At the SevenNet-l3i5 (machine-learned potential) level, CoCu2Al in Pmmm shows a ΔH_f of -0.20 eV atom⁻¹. According to HSE06 hybrid DFT, Cd5Ag in P4/mmm (remark: doubtful: it includes the strain energy of another functional's geometry) has a ΔH_f of -0.02 eV atom⁻¹. At the HSE06 hybrid DFT level, LiCuAl2O4 in R-3m (superlattice with a 2 + 2 repeat) shows a ΔH_f of -2.44 eV atom⁻¹. At the r2SCAN meta-GGA level, NbW2CN2 in Cm shows a ΔH_f of -0.63 eV atom⁻¹. According to MACE-MPA-0 (machine-learned potential), InGa2Al3As4BiSb in Cm has a ΔH_f of -0.23 eV atom⁻¹. According to HSE06 hybrid DFT, Hf4C3O in Cmmm has a ΔH_f of -1.49 eV atom⁻¹. At the DFT-LDA level, AgInGa4Te4Se4 in P-42m shows a ΔH_f of -0.34 eV atom⁻¹. According to HSE06 hybrid DFT, FePtSi2 in P4/mmm has a ΔH_f of -0.16 eV atom⁻¹. According to MS1, tetragonal zircon bismuth orthovanadate has a ΔH_f of -1.99 eV atom⁻¹. At the HSE06 hybrid DFT level, YTi3 in Cmcm (remark: doubtful: it includes the strain energy of another functional's geometry) shows a ΔH_f of 0.26 eV atom⁻¹. At the SevenNet-l3i5 (machine-learned potential) level, Ta4CN in I-4m2 shows a ΔH_f of -0.62 eV atom⁻¹. At the PET-OMat-S (machine-learned potential) level, Lu6TeS12 in R-3 shows a ΔH_f of -1.53 eV atom⁻¹. According to HSE06 hybrid DFT, ScAlB4 in P6/mmm (superlattice with a 2 + 2 repeat) (remark: doubtful: it includes the strain energy of another functional's geometry) has a ΔH_f of -0.49 eV atom⁻¹. According to optB88-vdW, MgCu2SiTe4 in I-42m has a ΔH_f of -0.19 eV atom⁻¹. At the HSE06 hybrid DFT level, YScSn in P4/nmm shows a ΔH_f of -0.79 eV atom⁻¹. At the PET-OMAD-S (machine-learned potential) level, MgNbPt2 in P4/mmm shows a ΔH_f of -0.72 eV atom⁻¹. At the optPBE-vdW level, BeZn4S4Se in Imm2 shows a ΔH_f of -0.92 eV atom⁻¹. According to r2SCAN meta-GGA, Pb2HfTiSe6 in P-1 has a ΔH_f of -1.01 eV atom⁻¹. According to r2SCAN meta-GGA, Hg4ZnS4Se in R3m has a ΔH_f of -0.36 eV atom⁻¹. At the DFT (PBEsol) level, RbKGaF5 in Pmmm shows a ΔH_f of -2.80 eV atom⁻¹. According to DFT (PBEsol), In5Al3As8 in R3m has a ΔH_f of -0.26 eV atom⁻¹. According to WC, ScPtCuZn in F-43m (remark: doubtful: it includes the strain energy of another functional's geometry) has a ΔH_f of -0.62 eV atom⁻¹. At the TM level, WZrTe4 in R3m (remark: doubtful: it includes the strain energy of another functional's geometry) shows a ΔH_f of -0.43 eV atom⁻¹. According to MACE-MPA-0 (machine-learned potential), Cu5Sn2 in P4/mmm has a ΔH_f of 0.09 eV atom⁻¹.